DFT results

Q: What does DFT (r2SCAN) give for C on Si's site near the interface of SiO2 on the polar faces of 4H-SiC (2.3 Å into the amorphous SiO2 from interface 2, the C face, (000-1), of 4H-SiC against SiO2, at a site bonded to 4 O) (remark: one site in one model; includes a wider rearrangement of the stack; involves a charge that breaks a bond of the interface's own; not converged with the cell's size; the same calculation in HSE06 missed its lab check)?
A: The U_eff = E(q+1) + E(q−1) − 2E(q) at q = 0 is 2.65 eV and the U_eff = E(q+1) + E(q−1) − 2E(q) at q = -1 is -0.12 eV.

Task: estimate the hybrid DFT (HSE06) result for Zn_Si close to the interface of the a-SiO2/a-InGaZnO4 heterostructure, model no. 2 (1.9 Å deep in the a-SiO2 layer measured from interface 2, bonded to 4 O) (remark: one site in one model; includes a wider rearrangement of the stack; involves a charge at which the stack's own anions bond to each other; not converged with the cell's size; this method missed its lab check).
Answer: U_eff = E(q+1) + E(q−1) − 2E(q) at q = -1 -0.41 eV

Task: estimate the hybrid DFT (HSE06) result for an O vacancy near the interface of orthorhombic HfO2(100) on amorphous SiO2 (2.1 Å deep in the a-SiO2 layer measured from interface 2, bonded to 2 Si) (remark: one site in one model; not converged with the cell's size; this method missed its lab check).
Answer: U_eff = E(q+1) + E(q−1) − 2E(q) at q = +1 -1.87 eV

Task: estimate the HISS result for interstitial H near the interface of SiO2 on relaxed Si0.25Ge0.75(001) (Si0.25Ge0.75, 0.4 Å from interface 1, bonding to Si: 2 at charge +1, 1 at charge -1) (remark: one site in one model; its rebonding leaves an atom further out short of a bond; the same calculation in HSE06 missed its lab check).
Answer: U_eff = E(q+1) + E(q−1) − 2E(q) at q = 0 -0.39 eV

Task: estimate the HISS result for a (Si2Ga)≡N• dangling bond near the Si3N4/polar Al0.25Ga0.75N interfaces (within amorphous Si3N4, 1.3 Å from interface 1 (Al0.25Ga0.75N (0001), metal face, against Si3N4)) (remark: one site in one model; the carrier is trapped on other atoms nearby; involves a charge at which the stack's own anions bond to each other; the same calculation in HSE06 missed its lab check).
Answer: U_eff = E(q+1) + E(q−1) − 2E(q) at q = 0 0.30 eV

Task: estimate the hybrid DFT (HSE06) result for near-interfacial O_i defect in an a-Al2O3/a-In3GaZn2O8 stack (2.7 Å into the amorphous In3GaZn2O8 from interface 1, bonded to 1 In + 1 O + 1 Zn at charge +1, bonded to 2 Ga + 1 In at charge -2) (remark: one site in one model; the defect moves or rebonds away from this site; not converged with the cell's size; its depth differs with its charge; this method missed its lab check).
Answer: U_eff = E(q+1) + E(q−1) − 2E(q) at q = 0 0.94 eV

Task: estimate the r2SCAN+rVV10 result for an O vacancy near the interface of an amorphous Al2O3 layer on a MoS2 monolayer (6.2 Å deep in the a-Al2O3 layer measured from interface 1, bonded to 3 Al) (remark: one site in one model; a nearby site is lower; a lower state of another sort isn't counted; includes a wider rearrangement of the stack; not converged with the cell's size; a lower structure may be missing; the same calculation in HSE06 missed its lab check).
Answer: U_eff = E(q+1) + E(q−1) − 2E(q) at q = +1 -0.85 eV

Q: What does HISS give for an Al vacancy near the interface of pseudomorphic Al0.25Ga0.75N on GaN(0001) (3.5 Å into the Al0.25Ga0.75N from interface 2, the N face, (000-1), of GaN against Al0.25Ga0.75N, at a site bonded to 4 N) (remark: one site in one model; the same calculation in HSE06 missed its lab check)?
A: The U_eff = E(q+1) + E(q−1) − 2E(q) at q = -1 is 0.56 eV and the U_eff = E(q+1) + E(q−1) − 2E(q) at q = -2 is 0.44 eV.

Q: What does TASK give for a Si vacancy near the interface of pseudomorphic Si0.5Ge0.5 on Si(001) (4.8 Å into the Si from interface 1, at a site bonded to 4 Si) (remark: one site in one model; the same calculation in HSE06 missed its lab check)?
A: The U_eff = E(q+1) + E(q−1) − 2E(q) at q = 0 is 0.53 eV and the U_eff = E(q+1) + E(q−1) − 2E(q) at q = -1 is 0.07 eV.

Task: estimate the HISS result for an O vacancy near the interface of orthorhombic Hf0.5Zr0.5O2(100) on amorphous Al2O3 (1.3 Å deep in the a-Al2O3 layer measured from interface 1, bonded to 3 Al) (remark: one site in one model; includes a wider rearrangement of the stack; not converged with the cell's size; a lower structure may be missing; the same calculation in HSE06 missed its lab check).
Answer: U_eff = E(q+1) + E(q−1) − 2E(q) at q = +1 -1.17 eV

Task: estimate the HISS result for In on Al's site near the interface of Al2O3 on As-terminated In0.5Ga0.5As(001) (0.4 Å into the amorphous Al2O3 from interface 1, the upper (001) face of In0.5Ga0.5As terminated in arsenic, at a site bonded to 4 oxygen atoms) (remark: one site in one model; includes a wider rearrangement of the stack; not converged with the cell's size; the same calculation in HSE06 missed its lab check).
Answer: U_eff = E(q+1) + E(q−1) − 2E(q) at q = -1 -0.78 eV

Q: What does HISS give for near-interfacial H_i defect in an a-Al2O3/a-SiO2 stack (distance to interface 1 = 4.7 Å, in a-SiO2, CN(O) = 1 at q = +1, CN(Si) = 1 at q = -1) (remark: one site in one model; includes a wider rearrangement of the stack; the H stays a proton, with its electrons on the stack's own atoms; not converged with the cell's size; the same calculation in HSE06 missed its lab check)?
A: The U_eff = E(q+1) + E(q−1) − 2E(q) at q = 0 is -1.27 eV.

Task: estimate the hybrid DFT (HSE06) result for near-interface oxygen vacancy in a-La2O3/a-HfO2 (layer: amorphous HfO2, distance from interface 1: 0.5 Å, bonded atoms: 2 Hf + 2 La) (remark: one site in one model; a lower structure may be missing; this method missed its lab check).
Answer: U_eff = E(q+1) + E(q−1) − 2E(q) at q = +1 0.05 eV

Task: estimate the hybrid DFT (HSE06) result for interstitial H near the interfaces of the HfO2/SiO2 stack on Si(001) (at 4.8 Å from interface 2 into a-HfO2 (first SiO2/a-HfO2 interface), q = +1: bonded to 1 O, q = -1: bonded to 3 Hf) (remark: one site in one model; the H stays a proton, with its electrons on the stack's own atoms; this method missed its lab check).
Answer: U_eff = E(q+1) + E(q−1) − 2E(q) at q = 0 -2.59 eV

Q: What does TASK give for an O vacancy near the interface of Si2N2O on Si(001) (4.0 Å into the amorphous Si2N2O from interface 1, at a site bonded to 2 Si) (remark: one site in one model; the same calculation in HSE06 missed its lab check)?
A: The U_eff = E(q+1) + E(q−1) − 2E(q) at q = +1 is -1.43 eV.

Task: estimate the DFT (r2SCAN) result for an Al vacancy near the interface of SiO2 on the polar faces of Al0.25Ga0.75N (5.9 Å into the Al0.25Ga0.75N from interface 1, the metal face, (0001), of Al0.25Ga0.75N against SiO2, at a site bonded to 4 N) (remark: one site in one model; the defect moves or rebonds away from this site; not converged with the cell's size; an unsure charge correction; a broken-symmetry spin state; the same calculation in HSE06 missed its lab check).
Answer: U_eff = E(q+1) + E(q−1) − 2E(q) at q = +2 -0.39 eV

Task: estimate the TASK result for interstitial O near the interface of amorphous HfO2 on amorphous InGa3Zn2O8 (6.3 Å into the amorphous InGa3Zn2O8 from interface 1, bonded to 1 Ga + 1 O at charge +1, bonded to 1 Ga + 1 In + 2 Zn at charge -2) (remark: one site in one model; includes a wider rearrangement of the stack; the defect moves or rebonds away from this site; not converged with the cell's size; its depth differs with its charge; the same calculation in HSE06 missed its lab check).
Answer: U_eff = E(q+1) + E(q−1) − 2E(q) at q = 0 1.15 eV and U_eff = E(q+1) + E(q−1) − 2E(q) at q = -1 -0.90 eV

Q: What does hybrid DFT (HSE06) give for a Ge vacancy near the interface of SiO2 on Si0.5Ge0.5(001) strained to Si (9.0 Å into the Si0.5Ge0.5 from interface 2, at a site bonded to 2 Ge + 2 Si) (remark: one site in one model; a nearby site is lower; a lower state of another sort isn't counted; the defect moves or rebonds away from this site; not converged with the cell's size; this method missed its lab check)?
A: The U_eff = E(q+1) + E(q−1) − 2E(q) at q = -2 is 0.65 eV and the U_eff = E(q+1) + E(q−1) − 2E(q) at q = -3 is 0.22 eV.

Task: estimate the hybrid DFT (HSE06) result for interstitial Si near the interface of SiO2 on Si(001) (model 3) (a-SiO2, 2.3 Å from interface 1, bonding 2 O + 2 Si (charge +2) / 3 Si (charge -2)) (remark: one site in one model; includes a wider rearrangement of the stack; the defect moves or rebonds away from this site; not converged with the cell's size; its depth differs with its charge; this method missed its lab check).
Answer: U_eff = E(q+1) + E(q−1) − 2E(q) at q = +1 -1.75 eV, U_eff = E(q+1) + E(q−1) − 2E(q) at q = 0 4.34 eV and U_eff = E(q+1) + E(q−1) − 2E(q) at q = -1 -0.46 eV

Q: What does TASK give for La-on-Al substitutional defect near the amorphous Al2O3/amorphous InGa3Zn2O8 heterointerface (0.4 Å deep in the a-InGa3Zn2O8 layer measured from interface 1, bonded to 5 O) (remark: one site in one model; includes a wider rearrangement of the stack; involves a charge at which the stack's own anions bond to each other; not converged with the cell's size)?
A: The U_eff = E(q+1) + E(q−1) − 2E(q) at q = +1 is -1.46 eV.

Task: estimate the DFT (r2SCAN) result for oxygen interstitial defect in amorphous In-Ga-Zn oxide of metal composition In:Ga:Zn = 2:1:1 (at a site where it relaxes in charge state 0 to a peroxide ion, with O–In bonds of 2.25, 2.27 and 2.28 Å on one O and 2.15 and 2.59 Å on the other) (remark: a learned potential made the glass; not checked against measurements, and a related check on crystals missed; a single hole may be bound too weakly; one site in one model; a lower form of another sort isn't counted).
Answer: effective U parameter (correlation energy) -0.39 eV

Task: estimate the hybrid DFT (HSE06) result for the Hf_Si point defect near the HfO2/Si(001) interface (0.4 Å into amorphous HfO2 from interface 2, the lower Si(001) face against HfO2, site bonded to 2 O + 2 Si) (remark: one site in one model; includes a wider rearrangement of the stack; this method missed its lab check).
Answer: U_eff = E(q+1) + E(q−1) − 2E(q) at q = 0 1.30 eV

Q: What does hybrid DFT (HSE06) give for interstitial O near the interfaces of the ZrO2/SiO2 stack on Si(001) (2.4 Å into the amorphous SiO2 from interface 3, the second interface of SiO2 with ZrO2, bonded to 2 Si at charge 0, bonded to 2 Si at charge -2) (remark: one site in one model; the defect moves or rebonds away from this site; not converged with the cell's size; this method missed its lab check)?
A: The U_eff = E(q+1) + E(q−1) − 2E(q) at q = -1 is -1.03 eV.

Task: estimate the DFT (r2SCAN) result for Au on Si's site near the interface of pseudomorphic Si0.75Ge0.25 on Si(001) (2.1 Å into the Si0.75Ge0.25 from interface 1, site bonded to 4 Si) (remark: one site in one model).
Answer: U_eff = E(q+1) + E(q−1) − 2E(q) at q = 0 0.25 eV and U_eff = E(q+1) + E(q−1) − 2E(q) at q = -1 0.47 eV

Task: estimate the HISS result for N on O's site in amorphous In-Ga-Zn oxide (In:Ga:Zn = 2:2:1) (at an O site originally bonded to Ga at 1.86 Å, Ga at 1.92 Å, In at 2.17 Å) (remark: a learned potential made the glass; not checked against measurements, and a related check on crystals missed; a single hole may be bound too weakly; one site in one model).
Answer: effective U parameter (correlation energy) 0.33 eV

Task: estimate the HSE06 (relaxed in HSE06) result for interstitial O in amorphous InGaZnO4 of low density (4.75 g/cm³) (at a site where it rests at charge 0 as a peroxide ion, with O bonded to Ga at 1.90 Å, In at 2.28 Å, and O bonded to Zn at 2.15 Å, In at 2.25 Å, In at 2.26 Å) (remark: a learned potential made the glass; not checked against measurements, and a related check on crystals missed; one site in one model; includes a lasting rearrangement of the glass; a lower form of another sort isn't counted).
Answer: effective U parameter (correlation energy) -1.01 eV

Q: What does TASK give for an N vacancy near the interface of Si3N4 on GaN(1-100) (1.6 Å into the GaN from interface 2, at a site bonded to 4 Ga) (remark: one site in one model; not converged with the cell's size; the same calculation in HSE06 missed its lab check)?
A: The U_eff = E(q+1) + E(q−1) − 2E(q) at q = +2 is -0.25 eV.

Q: What does DFT (r2SCAN) give for Ga vacancy near the pseudomorphic Al0.5Ga0.5N/GaN(0001) interface (d = 6.2 Å from interface 1 into GaN, (0001) Ga-face of GaN abutting Al0.5Ga0.5N, NN: 4 N) (remark: one site in one model; the defect moves or rebonds away from this site; a broken-symmetry spin state; the same calculation in HSE06 missed its lab check)?
A: The U_eff = E(q+1) + E(q−1) − 2E(q) at q = +2 is -0.37 eV and the U_eff = E(q+1) + E(q−1) − 2E(q) at q = +1 is 0.07 eV.

Q: What does hybrid DFT (HSE06) give for near-interface oxygen vacancy in a-ZrO2/a-SiO2 (layer: amorphous SiO2, distance from interface 2: 0.3 Å, bonded atoms: 1 Si + 2 Zr) (remark: one site in one model; includes a wider rearrangement of the stack; this method missed its lab check)?
A: The U_eff = E(q+1) + E(q−1) − 2E(q) at q = +1 is -2.16 eV.

Q: What does DFT (r2SCAN) give for interstitial H near the interface of amorphous La2O3 on amorphous SiO2 (2.8 Å into the amorphous La2O3 from interface 1, bonded to 1 La + 1 O at charge +1, bonded to 4 La at charge -1) (remark: one site in one model; the H stays a proton, with its electrons on the stack's own atoms; not converged with the cell's size; its depth differs with its charge; the same calculation in HSE06 missed its lab check)?
A: The U_eff = E(q+1) + E(q−1) − 2E(q) at q = 0 is -1.82 eV.

Q: What does HISS give for a near-interface V_Ga at HfO2/GaN(0001) (d = 6.1 Å from interface 1 into GaN, (0001) Ga-face of GaN abutting HfO2, NN: 4 N) (remark: one site in one model; not converged with the cell's size; an unsure charge correction; the same calculation in HSE06 missed its lab check)?
A: The U_eff = E(q+1) + E(q−1) − 2E(q) at q = -1 is 0.14 eV and the U_eff = E(q+1) + E(q−1) − 2E(q) at q = -2 is 0.18 eV.

Q: What does hybrid DFT (HSE06) give for a near-interface H interstitial at Al2SiO5 on GaN(0001) (interface 2: amorphous Al2SiO5 on the (000-1) N-terminated face of GaN, site 2.8 Å into the Al2SiO5, bonded to 1 O at q = +1, to 1 Al at q = -1) (remark: one site in one model; not converged with the cell's size; its depth differs with its charge; this method missed its lab check)?
A: The U_eff = E(q+1) + E(q−1) − 2E(q) at q = 0 is -3.25 eV.